First-principles data

With DFT-r2SCAN, we obtain for substitutional Y on the Hf site in an a-HfO2/a-SiO2 stack between TiN(001) electrodes with an excess of 1.7 O per nm² (interface 1 (with the amorphous HfO2), 2.6 Å from the electrode's outermost plane, site with 1 N + 6 O neighbours, 8.6×10¹³ per cm²) (remark: one site in one model; includes a wider rearrangement of the stack; only its sign was checked against measurements) an electron Schottky barrier shift (positive if the effective work function rises) of -0.07 eV.